According to PBE, CsBa2 (space group P6_3/mmc, #194) (same cell size and shape as CsK2) has a density of electronic states g(E) within roughly 0.4 eV on either side of the Fermi level of 1.568 states/eV per atom.
At the PBE level, MoAl5 (space group P6_322, #182) shows a density of electronic states g(E) within roughly 0.4 eV on either side of the Fermi level of 0.198 states/eV per atom.
At the SCAN level, Nb3WO8 (space group P2/m, #10) (biaxial ε∥ = +1%, (001) plane) shows a density of electronic states g(E) within roughly 0.4 eV on either side of the Fermi level of 0.423 states/eV per atom.
At the RPBE level, GeBiSbTe4 (space group C2/m) (remark: doubtful: the average over energy may be far from the value at the Fermi level itself, and can even change the other way) shows a density of electronic states g(E) within roughly 0.4 eV on either side of the Fermi level of 0.428 states/eV per atom.
At the r2SCAN level, V7WCN5 (space group Amm2, #38) (same cell size and shape as Nb7WCN5) (remark: doubtful) shows a density of electronic states g(E) within roughly 0.4 eV on either side of the Fermi level of 0.515 states/eV per atom, a spin polarization near EF of 5.32 % and a maximum site-projected spin moment of 1.694 Bohr magnetons.
At the PBE level, InCuO (space group Aem2, #39) (under uniaxial strain of -1% in the [100] direction) shows a density of electronic states g(E) within roughly 0.4 eV on either side of the Fermi level of 0.196 states/eV per atom, a strain energy of 0.089 meV per atom and a σ_uniaxial (tensile > 0) of -0.138 GPa.
According to LDA, tetragonal tin(II) oxide (starting from the P4/nmm structure) has a density of electronic states g(E) within roughly 0.4 eV on either side of the Fermi level of 0.057 states/eV per atom.
At the PBE level, Zr2Nb4C3N3 (space group P3m1) (+1.2% biaxial strain in the (10-10) plane) shows a density of electronic states g(E) within roughly 0.4 eV on either side of the Fermi level of 0.312 states/eV per atom, a strain energy of 5.657 meV per atom and a mean in-plane stress (negative in compression) of 6.760 GPa.